PET-OMAD-S (machine-learned potential) gives HfTi3O8 [Pm] (+2% biaxial strain in the (001) plane) a strain energy of 2.508 meV per atom and an avg. in-plane stress (+ = tension) of 1.287 GPa. MACE-MPA-0 (machine-learned potential) predicts that the titanium hafnium oxide Ti2HfO5 [Cm, #8] has a lowest zone-centre optic mode frequency (negative when imaginary) of 62.70 cm^-1. GGA-PBE predicts that 2H delafossite copper indium oxide (shear strain of +2.4% between the [11-20] and [0001] directions) has a lowest zone-centre optic mode frequency (negative when imaginary) of 38.01 cm^-1. r²SCAN gives Zn2HfSnO6 [R3] (+4.5% shear strain between [0001] and [11-20]) a directionally averaged hole effective mass (harmonic mean) of 2.070 m_e.